Compound & Space group & System & Functional & Static permittivity & measured \\
\hline
hexagonal La2O3 & P-3m1 & +1.5% uniaxial strain along [1-100] & DFT (PBEsol) & 27.0 & unstrained La2O3 (hexagonal, P-3m1): static permittivity = 30 \\
C2 Mg1 O6 Sr1 & R$\bar{3}$, no. 148 & +2% biaxial strain in the (0001) plane & DFT (PBEsol) & 9.6 & - \\
Be1 Cd2 Mg1 S2 Se2 & Pm, no. 6 & - & DFT (PBEsol) & 9.0 & - \\
La3 S6 Sc1 & P3m1, no. 156 & - & DFT (PBEsol) & 21.9 & - \\
Cs1 O8 Sc1 W2 & P$\bar{3}$m1, no. 164 & - & r2SCAN meta-GGA & 6.7 & - \\
Al2 Cu2 S1 Te3 & C2, no. 5 & - & r2SCAN meta-GGA & 9.9 & - \\
La1 Na1 Se2 & R$\bar{3}$m, no. 166 & - & r2SCAN meta-GGA & 13.9 & - \\
Ag1 Ga2 Li1 S4 & I$\bar{4}$, no. 82 & on the lattice of LiAgGa2Se4 & r2SCAN meta-GGA & 10.3 & - \\